DFT results

According to GGA-PBE, TaSbO5 (I4mm) has a lattice constant a of 5.334 Å, a c-axis lattice parameter of 9.315 Å, a density of 4.795 g cm⁻³ and a mean nearest-neighbour distance of 1.914 Å. According to rev-vdW-DF2, ordered W₀.₅Mo₀.₅Se₂ (P6̄m2) (biaxial ε∥ = -1%, (0001) plane) has a lattice constant a of 3.269 Å, a c-axis lattice parameter of 13.12 Å, a density of 8.145 g cm⁻³, a mean nearest-neighbour distance of 2.537 Å, a minimum first-shell distance around Mo of 2.533 Å and a longest Mo–X distance (X = first-shell neighbor) of 2.533 Å. According to r²SCAN, ordered Hf₀.₂₅Zr₀.₇₅N (C2/m) (uniaxial strain ε = -3% along [100]) has a lattice constant a of 10.40 Å, a unit-cell edge length b of 3.257 Å, a c-axis lattice parameter of 5.647 Å, a density of 8.957 g cm⁻³, a mean nearest-neighbour distance of 2.247 Å and a minimum first-shell distance around Zr of 2.270 Å. At the GGA-PBE level, ordered Mg₀.₂Cd₀.₂Zn₀.₆O (R3m) shows a lattice constant a of 3.320 Å, a c-axis lattice parameter of 41.24 Å, a density of 5.224 g cm⁻³ and a mean nearest-neighbour distance of 2.007 Å. According to PBE+U, NaDyCrO4 (Cmme) has a lattice constant a of 5.273 Å, a unit-cell edge length b of 5.319 Å and a c-axis lattice parameter of 12.25 Å. At the r²SCAN level, ordered Hg₀.₅Zn₀.₅S (P6₃mc) shows a lattice constant a of 3.974 Å, a c-axis lattice parameter of 26.50 Å, a density of 6.050 g cm⁻³, a mean nearest-neighbour distance of 2.388 Å, a minimum first-shell distance around S of 2.312 Å and a longest S–X distance (X = first-shell neighbor) of 2.540 Å. At the GGA-PBEsol level, Ti3W3Sb2 (R32) shows a lattice constant a of 7.190 Å, a c-axis lattice parameter of 8.798 Å, a density of 11.87 g cm⁻³ and a mean nearest-neighbour distance of 2.606 Å. When LuTaO4 (phase not stated) at ambient pressure is measured, the density is 9.75 g/cm³. At the GGA-PBEsol level, LuTaO₄ (P4̄m2) (external pressure of 6 GPa) shows a lattice constant a of 3.502 Å, a density of 11.03 g cm⁻³, a minimum first-shell distance around O of 2.011 Å and a relative volume change of -2.795 %.